According to TASK, tetragonal Pb3HgS4 (space group #123) has a density of electronic states g(E) within roughly 0.2 eV on either side of the Fermi level of 0.037 states/eV per atom. According to r2SCAN, monoclinic Ba2CdIn2O6 (space group #12) has a calculated direct gap Eg,dir of 1.600 eV. At the r²SCAN+D3(BJ)-ATM level, orthorhombic InBiS3 (space group #62) shows a V/N of 24.0 Å³ per atom. At the HSE06 level, trigonal InAl3SbAs3 (space group #156) (-3% isotropic strain within the (10-10) plane) shows a calculated direct gap Eg,dir of 0.950 eV, an E_strained − E_unstrained of 20.14 meV/atom and an average in-plane stress (tensile positive) of -4.265 GPa. At the LDA level, orthorhombic Cu5As (space group #65) (remark: doubtful: it includes the strain energy of another functional's geometry) shows a ΔEf of 0.02 eV atom⁻¹. According to r2SCAN, cubic RhPSe (space group #198) has a ΔEf of -0.74 eV atom⁻¹. According to HSE06, monoclinic Ge7Si (space group #8) has a calculated band gap Eg of 0.88 eV. At the r2SCAN level, V3Cr2W7 (space group Immm) shows a V/N of 14.4 Å³ per atom. At the PET-OMat-S (machine-learned potential) level, orthorhombic SrYCuS3 (space group #63) shows an arithmetic mean of the Voigt and Reuss shear moduli of 25.76 GPa, a Young's modulus (Voigt–Reuss–Hill average) of 66.94 GPa, a Poisson's ratio (Hill) of 0.299, a speed of sound (longitudinal, polycrystalline) of 4.598 km/s, a S-wave velocity of the polycrystalline material of 2.461 km/s and a Debye temperature from elastic wave velocities of 292.6 K. At the r2SCAN level, triclinic MgZn2In2Se6 (space group #1) (-2% isotropic strain within the (100) plane) shows an E_strained − E_unstrained of 4.802 meV/atom and an average in-plane stress (tensile positive) of -1.467 GPa. According to HSE06, orthorhombic LaIrCu (space group #74) has a calculated band gap Eg of 0.00 eV. According to evGW@r²SCAN, cubic NaMoTl2F6 (space group #225) (-1% isotropic strain within the (111) plane) has a calculated band gap Eg of 4.48 eV.